Calculations on AgGe4Mn6 [R-3m] with GGA-PBE yield a net magnetic moment of 1.32 μB/atom.